DFT results

Within r²SCAN, a Fe atom occupying a Co lattice site in trigonal TiCo₂P₂ in P-3m1, trigonal (16.7% Fe) is found to have an a of 3.596 Å, a unit-cell edge length c of 5.731 Å, a ⟨dNN⟩ (dopant site, 4-fold coordination) of 2.149 Å and a volume change per atom of 0.136 %.

Within r²SCAN, a Hf atom occupying a Ti lattice site in monoclinic Zr₂TiGa₂ in C2/m, monoclinic (1 in 7) is found to have an a of 6.995 Å, a lattice parameter b of 8.387 Å, a unit-cell edge length c of 3.950 Å, a ⟨dNN⟩ (dopant site, 4-fold coordination) of 2.631 Å and a volume change per atom of 0.829 %.

Within r²SCAN, Ca substituting for La (site 2 of 2) in La6IrCoPt2 in R3 (1 in 24) is found to have an a of 7.252 Å, a unit-cell edge length c of 19.97 Å, a ⟨dNN⟩ (dopant site, 4-fold coordination) of 2.971 Å and a volume change per atom of -0.540 %.

A Na atom occupying a K lattice site in double perovskite K₂LiAlH₆ (1 in 8) was studied in r²SCAN, where its a equals 7.714 Å, its ⟨dNN⟩ (dopant site, 12-fold coordination) equals 2.681 Å and its volume change per atom equals -1.890 %.

Y2RhSi2 in C2/m was studied in r²SCAN, where its a equals 10.57 Å, its lattice parameter b equals 4.209 Å and its unit-cell edge length c equals 10.07 Å.

Within r²SCAN, orthorhombic Sc₄PdGa₃ in Pmm2, orthorhombic is found to have an a of 3.527 Å, a lattice parameter b of 4.189 Å and a unit-cell edge length c of 10.47 Å.

A Na atom occupying a Li lattice site in orthorhombic K₂LiAlP₂ in Ibam, orthorhombic (1 in 4) was studied in r²SCAN, where its a equals 6.257 Å, its lattice parameter b equals 14.69 Å, its unit-cell edge length c equals 6.148 Å, its ⟨dNN⟩ (dopant site, 4-fold coordination) equals 2.752 Å and its volume change per atom equals 2.427 %.

Within HSE, monoclinic BeCuGaSe₃ in Cm, monoclinic is found to have an a of 12.77 Å, a lattice parameter b of 3.841 Å, a unit-cell edge length c of 5.506 Å, a ρ of 5.167 g/cc, a mean distance to the closest neighbouring atom of 2.285 Å and an interaxial angle β in the conventional cell of 115.5 deg.